gas-phase insertion reaction of SiHCl with AlH(CH3)2 giving Al(SiH2Cl)(CH3)2 by ωB97X-D3(BJ) → Al···H separation in the product after cleavage of this bond 3.35 angstrom, MBO of the broken Al–H bond in the product 0.00, length of the newly formed Al–Si bond in the product 2.45 angstrom, Mayer bond order between the newly bonded Al and Si atoms in the product 0.86, length of the newly formed Si–H bond in the product 1.49 angstrom, Mayer bond order between the newly bonded Si and H atoms in the product 0.94
vapor-phase ligand metathesis of IrH2F4 with AlH3 giving IrH3F3 and AlH2F by ωB97X-D3(BJ) → length of the aluminum–hydrogen bond that reacts in the second reactant 1.59 angstrom, Al–H Mayer bond order in the second reactant (reacting bond) 0.95, Hirshfeld charge on Al in the second reactant 0.49 e